Calculated properties

r2SCAN+rVV10 run on uncovered (110) face of molybdenum, surface Mo atom (bonded to 10 Mo, and to Cl of the adsorbate; level with the adsorbate-free surface's top heavy atom; one of 7 alike) beside reacted Si2Cl6 (split into 2 × ClSi (on Mo) and 4 × Cl (on Mo)), areal coverage of 0.89 per square nanometer (remark: other products may be lower) finished: minimum Mo–Mo bond length = 2.64 angstrom, longest Mo–Mo bond = 3.17 angstrom, distance from surface Mo to the bonded Cl atom of the adsorbate = 2.57 angstrom